crystal & symmetry & system & experiment & functional & remark & result \\
\hline
GeSi7 & R3 & - & - & GFN1-xTB (tight binding) & - & density of states within about 0.2 eV of the Fermi level 0.118 states/eV per atom \\
Ta$_{2}$Nb$_{2}$AsBi$_{3}$ & C2, #5 & biaxially strained by -1% in the (001) plane & - & PBE & - & density of states within about 0.2 eV of the Fermi level 0.261 states/eV per atom \\
hafnium nitride & P6$_{3}$/mmc, #194 & +1.2% uniaxial deformation along [0001] & - & r2SCAN & - & density of states within about 0.2 eV of the Fermi level 0.261 states/eV per atom; energy relative to the unstrained cell 2.795 meV/atom; uniaxial stress, positive in tension 6.577 GPa \\
YFe$_{2}$Si$_{2}$ & I4/mmm, #139 & biaxially strained by +2% in the (001) plane & - & WC & - & density of states within about 0.2 eV of the Fermi level 0.801 states/eV per atom \\
Ni$_{3}$Al$_{2}$Sb$_{2}$ & Cm, #8 & +1.2% shear deformation between [001] and [010] & - & r2SCAN & - & density of states within about 0.2 eV of the Fermi level 0.399 states/eV per atom \\
TaMoS$_{3}$Se & P3m1, #156 & biaxially strained by -1% in the (0001) plane & - & PBE+D3(BJ) & - & density of states within about 0.2 eV of the Fermi level 0.437 states/eV per atom; energy relative to the unstrained cell 3.234 meV/atom; mean in-plane stress, positive in tension -2.635 GPa \\
Zr$_{2}$Ni$_{2}$GeSi$_{3}$ & Pm, #6 & - & - & RPBE & - & density of states within about 0.2 eV of the Fermi level 0.557 states/eV per atom \\
calcium & Fm-3m, #225 & at 8 GPa & Ca (fcc (A1), Fm-3m) at ambient pressure: shear modulus 7.85 GPa; Ca (fcc, Fm-3m) at ambient pressure: Young's modulus 19.6 GPa (300 K, annealed) & PBE & - & density of states within about 0.2 eV of the Fermi level 0.872 states/eV per atom; mean Fermi velocity 2.661 10⁵ m/s; shear modulus (Hill average) 11.32 GPa; Young's modulus (Hill average) 31.05 GPa; elastic constant C11 44.85 GPa; elastic constant C12 38.09 GPa \\
Si$_{2}$GeC & P-4m2, #115 & - & - & PBEsol & - & density of states within about 0.2 eV of the Fermi level 0.218 states/eV per atom; mean Fermi velocity 5.236 10⁵ m/s \\
MnFe$_{2}$ & Fmmm, #69 & - & - & PBE & - & density of states within about 0.2 eV of the Fermi level 1.148 states/eV per atom; mean Fermi velocity 3.041 10⁵ m/s; spin polarisation near the Fermi level 48.06 %; largest spin moment on one atom 2.150 μB \\
titanium arsenide & Fm-3m, #225 & - & - & r2SCAN & - & density of states within about 0.2 eV of the Fermi level 0.764 states/eV per atom; mean Fermi velocity 4.517 10⁵ m/s \\
MnWB$_{2}$ & Amm2, #38 & - & - & PBEsol & - & density of states within about 0.2 eV of the Fermi level 0.450 states/eV per atom; mean Fermi velocity 4.116 10⁵ m/s; spin polarisation near the Fermi level -9.99 %; largest spin moment on one atom 1.828 μB \\
breithauptite (nickel antimonide) & P6$_{3}$/mmc, #194 & biaxially strained by +1% in the (0001) plane & - & r2SCAN & - & density of states within about 0.2 eV of the Fermi level 0.491 states/eV per atom; mean Fermi velocity 6.231 10⁵ m/s; energy relative to the unstrained cell 2.506 meV/atom; mean in-plane stress, positive in tension 2.151 GPa \\
Ru$_{5}$Ir & P-6m2, #187 & +1.6% uniaxial deformation along [1-100] & - & PBEsol & doubtful: the k-mesh, or the interpolation on it, may be too coarse & density of states within about 0.2 eV of the Fermi level 0.811 states/eV per atom \\
Nb$_{3}$Sb & Pm-3n, #223 & biaxially strained by +2% in the (111) plane & - & PBEsol & - & density of states within about 0.2 eV of the Fermi level 0.595 states/eV per atom; energy relative to the unstrained cell 12.47 meV/atom; mean in-plane stress, positive in tension 5.419 GPa \\
InGa4P2Sb3 & R3m & - & - & PW91 & - & density of states within about 0.2 eV of the Fermi level 0.031 states/eV per atom \\
CrNbS$_{4}$ & Cmmm, #65 & - & - & PBE & - & density of states within about 0.2 eV of the Fermi level 0.473 states/eV per atom; spin polarisation near the Fermi level 31.97 % \\
As$_{3}$Se$_{2}$S & P-3m1, #164 & - & - & PBE & doubtful & density of states within about 0.2 eV of the Fermi level 0.571 states/eV per atom \\
zirconium nitride & P6$_{3}$/mmc, #194 & +1% [0001] uniaxial strain, lateral dimensions fixed & - & PBEsol & - & density of states within about 0.2 eV of the Fermi level 0.395 states/eV per atom; mean Fermi velocity 4.543 10⁵ m/s; energy relative to the unstrained cell 2.200 meV/atom; uniaxial stress, positive in tension 5.614 GPa \\
CrVCN & R3m & - & - & AM05 & - & density of states within about 0.2 eV of the Fermi level 0.733 states/eV per atom; mean Fermi velocity 2.200 10⁵ m/s; spin polarisation near the Fermi level 44.22 %; largest spin moment on one atom 1.683 μB \\
AgCo$_{2}$Ni & I4/mmm, #139 & - & - & BLYP & - & density of states within about 0.2 eV of the Fermi level 1.339 states/eV per atom; mean Fermi velocity 2.541 10⁵ m/s; spin polarisation near the Fermi level -77.30 %; largest spin moment on one atom 1.703 μB \\
Ti$_{3}$Co$_{2}$NiSi$_{3}$ & Amm2, #38 & - & - & optB88-vdW & - & density of states within about 0.2 eV of the Fermi level 0.811 states/eV per atom \\
Au & Fm-3m & at 6 GPa & - & PW91 & - & density of states within about 0.2 eV of the Fermi level 0.285 states/eV per atom; mean Fermi velocity 13.46 10⁵ m/s \\
MgIn3 & P4/mmm & started as Cmmm & - & LDA & - & density of states within about 0.2 eV of the Fermi level 0.416 states/eV per atom; shear modulus (Hill average) 11.61 GPa; Young's modulus (Hill average) 32.13 GPa; elastic constant C11 67.70 GPa; elastic constant C12 33.66 GPa; elastic constant C13 36.59 GPa \\
MnRu$_{6}$Al & P4/mmm, #123 & using the MnNi$_{6}$Al cell parameters & - & revPBE & - & density of states within about 0.2 eV of the Fermi level 1.021 states/eV per atom; spin polarisation near the Fermi level 2.92 %; largest spin moment on one atom 1.040 μB \\
YNi2B2C & I4/mmm & at 15 GPa & - & r2SCAN & - & density of states within about 0.2 eV of the Fermi level 0.431 states/eV per atom \\
AgInSn & F-43m & - & - & r2SCAN & - & density of states within about 0.2 eV of the Fermi level 0.281 states/eV per atom; mean Fermi velocity 10.10 10⁵ m/s \\
CeCoSi & P4/nmm, #129 & - & - & PBEsol & - & density of states within about 0.2 eV of the Fermi level 1.615 states/eV per atom; spin polarisation near the Fermi level 76.66 %; largest spin moment on one atom 0.612 μB \\
InGa & Pm-3m & - & - & PBEsol & - & density of states within about 0.2 eV of the Fermi level 0.424 states/eV per atom; mean Fermi velocity 14.47 10⁵ m/s; elastic constant C11 52.36 GPa; elastic constant C12 52.28 GPa; elastic constant C44 13.17 GPa \\
ZrTa2C3 & P-3m1 & - & - & r2SCAN & - & density of states within about 0.2 eV of the Fermi level 0.270 states/eV per atom \\
rock-salt tantalum carbide & Fm-3m, #225 & - & shear modulus 220 GPa (B1, 300 K), Young's modulus 560 GPa, C11 595 GPa (B1, single crystal, ultrasonics), C12 150 GPa (B1, single crystal, neutron data) & PBEsol & - & density of states within about 0.2 eV of the Fermi level 0.313 states/eV per atom; mean Fermi velocity 9.610 10⁵ m/s; shear modulus (Hill average) 231.0 GPa; Young's modulus (Hill average) 567.0 GPa; elastic constant C11 781.8 GPa; elastic constant C12 128.6 GPa \\
LiCuF2 & P4/mmm & - & - & PBE & doubtful & density of states within about 0.2 eV of the Fermi level 0.162 states/eV per atom \\